Simulation summary

## TiN(100) (clean surface), surface Ti atom (bonded to 5 N, and to N of the adsorbate; 0.1 Å below the adsorbate-free surface's top heavy atom) beside intact adsorbed Zr(NMe2)4, coverage 0.86 × 10¹⁴ cm⁻²
r2SCAN+rVV10 results
minimum Ti–N bond length: 2.07 Å
maximum bond distance r_max(Ti–N): 2.19 Å
Ti–N bond length to the adsorbate: 2.35 Å